{"compound": "IrNi2Sc3", "space_group": "P4/mmm", "system": "(110) surface, spin polarisation off", "method": "r2SCAN+rVV10", "E_vac − EF [eV]": 3.91}
{"compound": "LiKSe", "space_group": "P4/nmm", "method": "TDDFT on the F centre (PBE0, in an embedded cluster)", "mean F-band absorption energy E_abs from time-dependent DFT [eV]": 2.56, "lowest F-center absorption energy (TDDFT) [eV]": 2.393, "F-center band splitting (TDDFT) [eV]": 0.24}